DFT results

According to DFT-r2SCAN, CaNbRu (space group P4/nmm) has a minimum niobium–ruthenium bond distance d_min of 2.55 Å and a minimum calcium–ruthenium bond distance d_min of 3.33 Å. According to r2SCAN+rVV10, C20H44N4NiO4P2S4 (space group P-1) has a minimum nitrogen–nickel bond distance d_min of 1.90 Å and a minimum phosphorus–sulfur bond distance d_min of 1.94 Å. At the DFT-r2SCAN level, La4NiIn (space group C2/c) shows a minimum lanthanum–nickel bond distance d_min of 2.73 Å and a minimum lanthanum–indium bond distance d_min of 3.31 Å. According to r2SCAN+U, MnSnVF6 (space group P-31c) has a minimum vanadium–fluorine bond distance d_min of 2.09 Å, a minimum manganese–fluorine bond distance d_min of 2.12 Å and a minimum tin–fluorine bond distance d_min of 2.41 Å. According to r2SCAN+rVV10, Rb2CoTe2 (space group Ibam) has a minimum cobalt–tellurium bond distance d_min of 2.63 Å and a minimum rubidium–cobalt bond distance d_min of 3.64 Å. According to r2SCAN+rVV10, Sr3LaTe4 (space group Cmmm) has a minimum lanthanum–tellurium bond distance d_min of 3.27 Å and a minimum strontium–tellurium bond distance d_min of 3.30 Å. At the r2SCAN+rVV10 level, Ra2Ca2P2O (space group I4/mmm) shows a minimum calcium–oxygen bond distance d_min of 2.34 Å, a minimum radium–oxygen bond distance d_min of 2.91 Å and a minimum calcium–phosphorus bond distance d_min of 3.11 Å. According to DFT-r2SCAN, CuTa2O6 (space group C2/m) has a minimum tantalum–oxygen bond distance d_min of 1.80 Å and a minimum copper–oxygen bond distance d_min of 1.89 Å. According to DFT-r2SCAN, SrThF6 (space group Fm-3m) has a minimum thorium–fluorine bond distance d_min of 2.24 Å and a minimum strontium–fluorine bond distance d_min of 2.42 Å. According to r2SCAN+rVV10, La4GeAs2Se (space group P2/m) has a minimum lanthanum–arsenic bond distance d_min of 3.05 Å, a minimum lanthanum–germanium bond distance d_min of 3.07 Å and a minimum lanthanum–selenium bond distance d_min of 3.11 Å. According to r2SCAN+U, RbKPuCl6 (space group Cc) has a minimum plutonium–chlorine bond distance d_min of 2.60 Å, a minimum potassium–chlorine bond distance d_min of 3.22 Å and a minimum rubidium–chlorine bond distance d_min of 3.31 Å. According to DFT-r2SCAN, Zr6AlSe2 (space group Pnnm) has a minimum zirconium–selenium bond distance d_min of 2.74 Å and a minimum zirconium–aluminum bond distance d_min of 2.80 Å. At the DFT-r2SCAN level, AgBi2IrO6 (space group R3) shows a minimum iridium–oxygen bond distance d_min of 1.98 Å, a minimum silver–oxygen bond distance d_min of 2.26 Å and a minimum bismuth–oxygen bond distance d_min of 2.31 Å. According to DFT-r2SCAN, WMnRh6 (space group P4/mmm) has a Rh–Rh nearest-neighbor distance of 2.67 Å, a minimum tungsten–rhodium bond distance d_min of 2.68 Å and a minimum manganese–rhodium bond distance d_min of 2.70 Å. According to DFT-r2SCAN, Sr4Ag2Zn (space group R-3m) has a minimum strontium–silver bond distance d_min of 3.33 Å and a minimum strontium–zinc bond distance d_min of 3.34 Å. According to r2SCAN+rVV10, GeO (space group Imm2) has a minimum germanium–oxygen bond distance d_min of 1.93 Å.